First-principles data

Task: estimate the MS-B86bl result for In₅IrHf (P4/mmm).
Answer: formation energy per atom -0.16 eV atom⁻¹

Task: estimate the PET-OMat-S (machine-learned potential) result for MoMnIrGe (F-43m).
Answer: formation energy per atom -0.19 eV atom⁻¹

Task: estimate the MS-B86bl result for Ti4RuRh (P4/mmm) (remark: doubtful: the cell isn't fully relaxed).
Answer: formation energy per atom -0.60 eV atom⁻¹

Q: What does r2SCAN meta-GGA give for Co₂BaF₆ (P-31m)?
A: The formation energy per atom is -2.90 eV atom⁻¹.

Q: What does HSE06 hybrid DFT give for Na2Li2MoO4 (C2/m) (remark: doubtful: it includes the strain energy of another functional's geometry)?
A: The formation energy per atom is -1.82 eV atom⁻¹.

Task: estimate the r2SCAN meta-GGA result for AuNa₂Rb₂Br₂Cl (P2/m).
Answer: formation energy per atom -1.50 eV atom⁻¹

Q: What does r2SCAN meta-GGA give for PbCr₅ (Cmmm)?
A: The formation energy per atom is 0.69 eV atom⁻¹.

Q: What does HSE06+D3(BJ) give for La₂SiBr₂ (P-3m1)?
A: The formation energy per atom is -1.73 eV atom⁻¹.

Q: What does r2SCAN meta-GGA give for Ga₂CaTe₄ (P-42m)?
A: The formation energy per atom is -0.70 eV atom⁻¹.

Q: What does GGA-PBEsol give for In₃Ni₂Co₂Hf (P-4m2)?
A: The formation energy per atom is -0.18 eV atom⁻¹.

Task: estimate the GGA-PBEsol result for TaNb2MoC4 (Cm).
Answer: formation energy per atom -0.48 eV atom⁻¹

Task: estimate the rVV10 result for In₃BN₂Sb₂ (Pm).
Answer: formation energy per atom 0.04 eV atom⁻¹

Task: estimate the r2SCAN meta-GGA result for Ta₃Ti₄Nb₂ (P-3m1) (remark: doubtful: it includes the strain energy of another functional's geometry).
Answer: formation energy per atom 0.10 eV atom⁻¹

Task: estimate the SevenNet-0 (machine-learned potential) result for ordered Hf₀.₇₅Zr₀.₂₅O₂ (Cmmm).
Answer: formation energy per atom -3.46 eV atom⁻¹

Q: What does BLYP give for Cu₅Ir (P4/mmm) (remark: doubtful: it includes the strain energy of another functional's geometry)?
A: The formation energy per atom is 0.13 eV atom⁻¹.

Q: What does GGA-PBEsol give for PbKF₃ (Pm-3m)?
A: The formation energy per atom is -2.39 eV atom⁻¹.

Q: What does DFT-LDA give for FeMnTi₂ (Pm-3m) (remark: doubtful)?
A: The formation energy per atom is -0.43 eV atom⁻¹.

Q: What does rev-vdW-DF2 give for Al₆Ga₄TiHf (I-42m) (remark: doubtful: it includes the strain energy of another functional's geometry)?
A: The formation energy per atom is -0.23 eV atom⁻¹.

Task: estimate the PBEsol+SOC result for PdSrSb (P6₃/mmc) (remark: doubtful: it includes the strain energy of another functional's geometry).
Answer: formation energy per atom -0.88 eV atom⁻¹

Task: estimate the OFR2 result for LaPdAl (C2/m) (remark: doubtful: it includes the strain energy of another functional's geometry).
Answer: formation energy per atom -0.77 eV atom⁻¹

Task: estimate the GGA-PBEsol result for Hf2Mn3Fe (R-3m).
Answer: formation energy per atom -0.32 eV atom⁻¹

Task: estimate the r2SCAN meta-GGA result for Bi₂Cu₃KRb₂ (R-3m).
Answer: formation energy per atom -0.15 eV atom⁻¹

Task: estimate the DFT-LDA result for FeTe (P6₃/mmc) (remark: doubtful).
Answer: formation energy per atom -0.07 eV atom⁻¹

Task: estimate the SevenNet-l3i5 (machine-learned potential) result for PdNi4 (C2/m).
Answer: formation energy per atom 0.03 eV atom⁻¹

Task: estimate the PET-OMat-S (machine-learned potential) result for InKTe (Cmcm).
Answer: formation energy per atom -0.70 eV atom⁻¹

Task: estimate the r2SCAN+rVV10 result for Sn₂TaS₄Se₂ (C2/m) (remark: doubtful: it includes the strain energy of another functional's geometry).
Answer: formation energy per atom -0.66 eV atom⁻¹

Q: What does SevenNet-l3i5 (machine-learned potential) give for HfZn (P4/nmm) (remark: doubtful: it relaxed to a cell whose proportions differ from the given one's by over 8%)?
A: The formation energy per atom is -0.13 eV atom⁻¹.

Q: What does MACE-MPA-0 (machine-learned potential) give for Pd₄Rh₅ (I4/mmm)?
A: The formation energy per atom is 0.08 eV atom⁻¹.

Task: estimate the GGA-PBEsol result for TcKBr₆ (R-3) (remark: doubtful: a missing or small moment may come from starting with too little spin, or none).
Answer: formation energy per atom -0.76 eV atom⁻¹

Q: What does GGA-PBEsol give for CrCsO₂ (Fd-3m)?
A: The formation energy per atom is -1.63 eV atom⁻¹.

Q: What does HSE06 hybrid DFT give for ZnMgPb₂Se₄ (Pm)?
A: The formation energy per atom is -0.77 eV atom⁻¹.

Q: What does r2SCAN+D3(BJ) give for Bi₂Cd₃S₂Cl₈ (C2/m)?
A: The formation energy per atom is -1.09 eV atom⁻¹.